## Al<sub>2</sub>Pd<sub>3</sub>Y (P6<sub>3</sub>/mmc), neutral aluminum monovacancy (VAl), 36-atom cell, from the pure elements
PBEsol results
remark: doubtful
ΔE<sub>f</sub>: 2.50 eV

## RbKCd2As2 (P-3m1), neutral K-on-Rb antisite, 24-atom cell, from the pure elements
HSE06 results
remark: doubtful: it includes the strain energy of another functional's geometry
ΔE<sub>f</sub>: -0.04 eV

## Ca<sub>6</sub>GeO<sub>8</sub> (Fm-3m), neutral calcium monovacancy (VCa), 30-atom cell, from the pure elements
HSE06 results
remark: doubtful: it includes the strain energy of another functional's geometry
ΔE<sub>f</sub>: 9.51 eV

## ordered PbS<sub>0.5</sub>Te<sub>0.5</sub> (R-3m), neutral lead antisite on the tellurium site (PbTe), 32-atom cell, from the pure elements
r²SCAN results
ΔE<sub>f</sub>: 2.52 eV

## CoYSb<sub>2</sub> (P4/nmm), neutral hydrogen at an interstitial site (H<sub>i</sub>), 32-atom cell, from the pure elements
HSE06 results
remark: doubtful: it includes the strain energy of another functional's geometry
ΔE<sub>f</sub>: 0.38 eV

## CrMo3C2N2 (P3m1), neutral Mo vacancy (next to 6 C), 32-atom cell, from the pure elements
PBEsol results
ΔE<sub>f</sub>: 4.66 eV

## AlZr<sub>4</sub>C<sub>2</sub>Sb (P-6m2), neutral antimony monovacancy (VSb), 32-atom cell, from the pure elements
PET-MAD-S 1.6 (machine-learned potential) results
ΔE<sub>f</sub>: 2.10 eV

## In<sub>5</sub>CsS<sub>8</sub> (C2/m), neutral sulfur monovacancy (VS) (site 4 of 4), 28-atom cell, from the pure elements
HSE06 results
ΔE<sub>f</sub>: 2.33 eV